[rev-vdW-DF2] S in place of one Si atom in the top plane of the Ru/Si-terminated CsCl-type RuSi(110) surface, S shifts off the site during geometry optimization: S height above the topmost atoms of the clean surface = 1.00 angstrom, deviation of the sulfur atom from the regular lattice position = 1.36 angstrom, nearest-neighbor S–Si distance = 2.30 angstrom, nearest-neighbor S–Ru distance = 2.43 angstrom, partial charge on S from Bader analysis = -0.68 e, greatest distance moved by a host atom = 0.14 angstrom
[rev-vdW-DF2] single S_Al defect in the first atomic layer of IrAl(110) (Al/Ir termination), S shifts off the site during geometry optimization: S height above the topmost atoms of the clean surface = 0.91 angstrom, deviation of the sulfur atom from the regular lattice position = 1.38 angstrom, nearest-neighbor S–Al distance = 2.35 angstrom, nearest-neighbor S–Ir distance = 2.41 angstrom, partial charge on S from Bader analysis = -0.64 e, greatest distance moved by a host atom = 0.20 angstrom
[rev-vdW-DF2] substitutional S atom in the top layer of Mo(100) (remark: run without spin, though it may be magnetic; metastable, as the impurity lies lower away from the site): S height above the topmost atoms of the clean surface = -0.30 angstrom, deviation of the sulfur atom from the regular lattice position = 0.37 angstrom, nearest-neighbor S–Mo distance = 2.50 angstrom, partial charge on S from Bader analysis = -0.92 e, greatest distance moved by a host atom = 0.48 angstrom
[rev-vdW-DF2] Al/Rh-terminated RhAl(110) with one Rh atom 0.2 Å below the surface replaced by S, S shifts off the site during geometry optimization (remark: metastable, as the impurity lies lower away from the site): S height above the topmost atoms of the clean surface = 1.27 angstrom, deviation of the sulfur atom from the regular lattice position = 1.84 angstrom, nearest-neighbor S–Rh distance = 2.40 angstrom, nearest-neighbor S–Al distance = 2.44 angstrom, partial charge on S from Bader analysis = -1.11 e, greatest distance moved by a host atom = 0.12 angstrom
[rev-vdW-DF2] Ni-terminated δ-Ni₂Si(100) with S substituted for one Si atom 3.1 Å below the surface, b < a < c setting: S height above the topmost atoms of the clean surface = -2.95 angstrom, deviation of the sulfur atom from the regular lattice position = 0.17 angstrom, nearest-neighbor S–Ni distance = 2.24 angstrom, partial charge on S from Bader analysis = -0.55 e, greatest distance moved by a host atom = 0.18 angstrom
[rev-vdW-DF2] subsurface S interstitial at the Si-terminated (112) surface of tetragonal MoSi₂, energetically most favourable site up to 2.15 Å into the slab, at 1.2 S atoms per square nanometre (remark: metastable, as a structure with a displaced host atom lies over 1 eV lower): S height above the topmost atoms of the clean surface = -1.86 angstrom, nearest-neighbor S–Si distance = 2.18 angstrom, nearest-neighbor S–Mo distance = 2.24 angstrom, partial charge on S from Bader analysis = -1.39 e
[rev-vdW-DF2] interstitial S atom in the subsurface layers of the Al/Sc-terminated Al₃Sc(111) slab, energetically most favourable site up to 2.15 Å into the slab, at 1.1 S atoms per square nanometre (remark: metastable, as a structure with a displaced host atom lies over 1 eV lower): S height above the topmost atoms of the clean surface = -1.02 angstrom, nearest-neighbor S–Sc distance = 2.34 angstrom, nearest-neighbor S–Al distance = 2.40 angstrom, partial charge on S from Bader analysis = -1.96 e
[rev-vdW-DF2] single S-for-Ti substitution 1.0 Å under the terminating Si plane of C54 TiSi₂(111), unit cell with a < b < c, S leaves the site during geometry optimization (remark: the clean surface is partly reconstructed; metastable, as the impurity lies lower away from the site): S height above the topmost atoms of the clean surface = 0.95 angstrom, deviation of the sulfur atom from the regular lattice position = 2.10 angstrom, nearest-neighbor S–Si distance = 2.18 angstrom, partial charge on S from Bader analysis = -1.14 e, greatest distance moved by a host atom = 0.37 angstrom
[rev-vdW-DF2] S_Pt in Pt(111) (site depth 2.3 Å), S shifts off the site during geometry optimization: S height above the topmost atoms of the clean surface = -1.51 angstrom, deviation of the sulfur atom from the regular lattice position = 0.96 angstrom, nearest-neighbor S–Pt distance = 2.23 angstrom, partial charge on S from Bader analysis = 0.10 e, greatest distance moved by a host atom = 0.39 angstrom